Computed values

triclinic YMg5Al9C10 [No. 1] by r²SCANh → ΔE_f -0.21 eV per atom
orthorhombic iron diboride [No. 59] by r2SCAN meta-GGA → ΔE_f -0.12 eV per atom
triclinic YScTe2SeS [No. 1] by r2SCAN meta-GGA → ΔE_f -1.56 eV per atom
rhombohedral La2TeBr2 [No. 166] by r²SCAN+rVV10 → ΔE_f -1.95 eV per atom
tetragonal TaIr2 [No. 141] by r2SCAN meta-GGA → ΔE_f -0.73 eV per atom
triclinic Li2MgSc4Ge2Si6O24 [No. 2] by r2SCAN meta-GGA → ΔE_f -2.99 eV per atom
orthorhombic La2PdO4 [No. 64], spin polarisation off by r2SCAN meta-GGA → ΔE_f -2.84 eV per atom
trigonal WBSe3 [No. 164] by r²SCAN+rVV10 → ΔE_f -0.46 eV per atom
ScIn2Ga3O9 [P63cm] by r2SCAN meta-GGA → ΔE_f -2.29 eV per atom
orthorhombic copper niobate [No. 16] by r²SCAN+U → ΔE_f -2.50 eV per atom
tetragonal SmPd5Zn2 [No. 139] by r2SCAN meta-GGA → ΔE_f -0.71 eV per atom
cubic K2WO3(TeO3) [No. 198] by HSE06 hybrid DFT → ΔE_f -1.78 eV per atom
tetragonal TlCuO [No. 139] by r²SCAN+U → ΔE_f -0.61 eV per atom
orthorhombic Rh3Zn2Al [No. 65] by r2SCAN meta-GGA → ΔE_f -0.73 eV per atom
tetragonal LiMn10As4Te4 [No. 111] by r2SCAN meta-GGA → ΔE_f -0.51 eV per atom
monoclinic Li5TaO5 [No. 12] by r2SCAN meta-GGA → ΔE_f -2.53 eV per atom
orthorhombic Ca3B7C13 [No. 25] by DFT (PBEsol) → ΔE_f -0.18 eV per atom
monoclinic Sb3Se4 [No. 12] by r²SCAN+rVV10 → ΔE_f -0.18 eV per atom
rhombohedral TlHg3Cd3GeSb3Se12 [No. 146] by r²SCAN+rVV10 → ΔE_f -0.38 eV per atom
monoclinic K3NaSn4S6 [No. 8] by r²SCAN+rVV10 → ΔE_f -0.93 eV per atom
Hf2ZrO6 [Imma] by r2SCAN meta-GGA → ΔE_f -3.74 eV per atom
Ag6TlSe [Cmcm] by r²SCAN+rVV10 → ΔE_f -0.10 eV per atom
rhombohedral silver niobium oxide [No. 161] by r2SCAN meta-GGA → ΔE_f -2.08 eV per atom
rhombohedral Ag3Cd3Ga4Te10 [No. 155] by r²SCAN+rVV10 → ΔE_f -0.31 eV per atom